We ran r2SCAN on BrCsO6Pd [P312] (+1.5% equibiaxial strain in (11-20)) and found that its mean atomic volume is 17 Å3/atom.

When C4Ge5Si5 [R3m] is calculated with PBEsol, the formation energy is 0.5 eV atom⁻¹.

We ran HSE06 on BrI6K [R-3m] and found that its calculated direct band gap is 2.017 eV.

We ran PBEsol on KO6SnTa2 [Fm-3m] and found that its wavenumber of the lowest-lying optical phonon at the Brillouin zone centre (negative if imaginary) is -70.53 cm^-1.